DFT results

At the r2SCAN level, In5Ga2P5As2 (Imm2) shows a hole conductivity effective mass (directional harmonic mean) of 0.161 mₑ. At the HSE06 level, the lithium oxide LiO (Cmce) shows a hole conductivity effective mass (directional harmonic mean) of 1.845 mₑ. According to AM05, Ba2SrCaP2O (Cmme) has a hole conductivity effective mass (directional harmonic mean) of 0.268 mₑ and a ΔE vs. Immm order of -7.635 meV/atom. At the vdW-DF2 level, Li3CrO8 (I-42m) (remark: doubtful) shows a hole conductivity effective mass (directional harmonic mean) of 2.831 mₑ. According to PBEsol, Ca2MgSO6 (Fm-3m) (remark: doubtful) has a hole conductivity effective mass (directional harmonic mean) of 1.071 mₑ. At the GLLB-SC level, Sr2Ca2Sb2S (I4/mmm) shows a hole conductivity effective mass (directional harmonic mean) of 0.438 mₑ. At the r2SCAN+rVV10 level, ordered WSe0.75Te1.25 (Cm) (remark: doubtful) shows a hole conductivity effective mass (directional harmonic mean) of 1.224 mₑ. According to PBEsol, NaBrF6 (R-3m) has a hole conductivity effective mass (directional harmonic mean) of 1.635 mₑ. At the HSEsol level, WO3 (Pbcn) (-1% biaxial strain in the (001) plane) (remark: doubtful) shows a hole conductivity effective mass (directional harmonic mean) of 1.665 mₑ. At the BEEF-vdW level, Hg3Pb2S2Te3 (Cm) shows a hole conductivity effective mass (directional harmonic mean) of 0.574 mₑ. At the r2SCAN level, Al4PAsSb2 (Cm) (-3% uniaxial strain along [001]) shows a hole conductivity effective mass (directional harmonic mean) of 0.257 mₑ, a ΔE vs. the undeformed cell of 7.394 meV/atom and a stress along the uniaxial loading direction (positive for tension) of -3.074 GPa. According to GLLB-SC, HfSiC2 (P63mc) (remark: doubtful) has a hole conductivity effective mass (directional harmonic mean) of 1.318 mₑ. According to GFN1-xTB (tight binding), TiO2(B) (C2/m) ([001]–[010] shear strain: +6.75%) (remark: doubtful) has a hole conductivity effective mass (directional harmonic mean) of 2.607 mₑ. In the lab, unstrained TiO2 (anatase, I41/amd) shows a hole mass of 0.8 m_e (298 K). At the PBEsol level, the lithium iron fluoride LiFeF6 (R-3) (remark: doubtful) shows a hole conductivity effective mass (directional harmonic mean) of 8.644 mₑ and a polycrystalline Poisson's ratio ν (Hill average) of 0.274. At the r2SCAN+D3(BJ) level, the yttrium aluminum chloride YAlCl6 (C2) (+1% (001) biaxial strain) (remark: doubtful) shows a hole conductivity effective mass (directional harmonic mean) of 2.147 mₑ. At the vdW-DF-C09 level, a nanosheet of indium selenide InSe (ε = +1.6% along the shortest lattice translation, zero transverse strain) (remark: doubtful) shows a hole conductivity effective mass (directional harmonic mean) of 3.772 mₑ. At the LDA level, a nanosheet of tin sulfide SnS2 (in-plane ε_xx = ε_yy = -2.4%) shows a hole conductivity effective mass (directional harmonic mean) of 0.418 mₑ, a ΔE vs. the undeformed cell of 14.86 meV/atom and a mean in-plane stress (σ_xx + σ_yy)/2 (negative in compression) of -2.622 N/m. At the r2SCAN+rVV10 level, the tin hafnium lead oxide Sn2HfPbO6 (R3) shows a hole conductivity effective mass (directional harmonic mean) of 0.497 mₑ. At the MS2 level, Ca3WO6 (P21/c) (+2.4% uniaxial strain along [100]) (remark: doubtful) shows a hole conductivity effective mass (directional harmonic mean) of 4.082 mₑ. At the mBJ level, In2PbZrO6 (R3) shows a hole conductivity effective mass (directional harmonic mean) of 3.016 mₑ. According to vdW-DF3-opt1, SrZrBiSbO8 (Cm) has a hole conductivity effective mass (directional harmonic mean) of 2.664 mₑ. At the r2SCAN+D4 level, C4Br2F6Te (C2/c) (cell parameters taken from C4Cl2F6Te) shows a hole conductivity effective mass (directional harmonic mean) of 2.003 mₑ. According to PBEsol, ZnO (P3m1) (+2.4% uniaxial strain along [11-20], other dimensions held) has a hole conductivity effective mass (directional harmonic mean) of 0.376 mₑ, a median energy of optical excitations of 5.412 eV, a ΔE vs. the undeformed cell of 4.119 meV/atom and a stress along the uniaxial loading direction (positive for tension) of 4.884 GPa. In experiments on unstrained ZnO (P63mc), the hole mass is 0.59 m_e (overall value). According to PBEsol, the barium yttrium aluminum oxide BaYAlO4 (Imma) has a hole conductivity effective mass (directional harmonic mean) of 1.226 mₑ.